DFT results

perovskite BaTiO3 with 4 Ca for Ba in 8 formula units, one quasi-random cell, stress-free, space group Pmm2, pseudocubic axes a ≤ b ≤ c | DFT (PBEsol) (remark: the same calculation in r2SCAN+rVV10 missed its lab check; the perovskite cell's tilts and polarity may come from its cation order; the cell is polar, so this may be a frozen ferroelectric's response) | soft-mode frequency ωs in the a direction 91 cm⁻¹ | frequency of the soft mode polarized along b 62 cm⁻¹ | soft-mode frequency (E ∥ c) 92 cm⁻¹ | fraction of the a-axis ionic permittivity due to the soft mode 0.25 | soft-mode fraction of the ionic dielectric constant along b 0.52 | relative weight of the soft mode in the phonon part of the permittivity (E ∥ c) 0.12
anatase TiO2 in I41/amd, F on O's site next to interstitial H, charge +2, atom: Ti with 5 O at 1.87 to 1.94 Å and 1 F at 2.22 Å, 2.2 Å from the defect | PBEsol ΔSCF on r2SCAN geometries (remark: such values missed their lab check, which had only other elements) | Ti 2p binding energy shift with respect to the pristine bulk 0.21 eV